RPBE on rescaled r²SCAN geometries predicts that the O-P pair (interstitial O and P on Cu's site) in Cu [Fm-3m] (108-site supercell) (remark: not checked against measurements) has a binding energy (of the most stable configuration found, positive if they attract) of 0.555 eV.
DFT (r2SCAN) gives the defect pair of copper and off-center sulfur, each replacing one aluminum atom, in Al [Fm-3m, cubic] (108-site supercell, 3.11 Å apart, on lattice sites 2.82 Å apart, sharing no host neighbours, S beside 3 Al) (remark: this method missed its lab check on indium's pairs in Cu and Ag; may include binding to the vacancy beside S; may not be converged with the k-mesh) a binding energy (positive if they attract) of 0.063 eV.